HSE06 predicts that I on As's site in In3AlAs4 (space group P-43m) (an ordered alloy) has a nearest-neighbour I–Al distance, charge state +2 of 2.84 Å and an I off-site displacement, q = +2 of 0.01 Å.